First-principles data

When monoclinic Hf2Zr2RuRh3 (Pm, No. 6) (Amm2 order with 20% unlike pairs) is calculated with HSE06, the calculated band gap is 0.0 eV.
We ran PET-MAD-S 1.6 (machine-learned potential) on CrV3P4 (Pm) and found that its atomic volume is 13 Å3/atom.
When tetragonal Ca3In2O6 (I4/mmm, No. 139) is calculated with PBEsol, the atomic volume is 14 Å3/atom.
When orthorhombic URh2Si2 (Fmmm, No. 69) (+0.75% biaxial strain in the (110) plane) is calculated with PBEsol, the DOS within ~0.4 eV of EF is 1.526 states/eV per atom, the maximum site-projected spin moment is 1.693 μB, the total energy per atom referenced to zero strain is 2.520 meV per atom and the average in-plane stress (tensile positive) is 3.169 GPa. As measured, unstrained URh2Si2 (ThCr2Si2 type, I4/mmm) has an ordered moment of 2 μB (for U).
When Fe2Ni9Si (P4/mmm) is calculated with WC, the calculated band gap is 0.0 eV.
When Sn3Si3C4Ge2 (Cm) (-1.6% biaxial strain in the (001) plane) is calculated with r2SCAN, the a-axis length is 6.090 Å, the cell parameter along the b axis is 10.53 Å, the c-axis length is 6.336 Å, the D_calc is 5.442 g/cm³, the mean nearest-neighbor separation is 2.044 Å and the smallest first-neighbour distance of carbon is 1.819 Å.
When trigonal Pt4Cu3AgBi8 (P-3m1, No. 164) is calculated with MACE-MPA-0 (machine-learned potential), the formation enthalpy is -0.1 eV atom⁻¹.
When Hf3MoC4 (I4/mmm) is calculated with HISS, the atomic volume is 12 Å3/atom.
When monoclinic NiPd2CuSn4 (C2/m, No. 12) (+2.4% uniaxial strain along [001]) is calculated with HISS, the DOS within ~0.2 eV of EF is 0.302 states/eV per atom, the total energy per atom referenced to zero strain is 1.468 meV per atom and the applied uniaxial stress (σ > 0 for tension) is 0.887 GPa.
When rhombohedral Hf3Zr3N2 (R32, No. 155) is calculated with PBEsol, the atomic volume is 17 Å3/atom.
When orthorhombic TiNb3C4 (Pmm2, No. 25) is calculated with vdW-DF3-opt1, the calculated band gap is 0.0 eV.
We ran LDA on AlNb2Mo (Fm-3m) and found that its frequency of the lowest Γ-point optical mode (negative values denote imaginary frequencies) is 136.9 cm-1.
When monoclinic BaPb2O3 (C2/c, No. 15) (at 2 GPa) is calculated with r2SCAN, the strong-absorption edge at α = 10 × 10⁴ cm⁻¹ is 2.843 eV, the reflectivity R(λ = 589 nm) is 20.16 %, the optical constant n at 589 nm is 2.630, the extinction coefficient at 589 nm is 0.006, the optical constant n at 193 nm is 1.710 and the extinction coefficient at 193 nm is 1.438.
We ran MACE-MPA-0 (machine-learned potential) on YZrCo2 (P4/mmm) and found that its atomic volume is 18 Å3/atom.
When orthorhombic PbNb2O6 (Pmma, No. 51) is calculated with M06-SX, the calculated band gap is 3.5 eV.
When tetragonal CTe2 (P42/mnm, No. 136) is calculated with r2SCAN, the calculated smallest direct gap is 1.671 eV.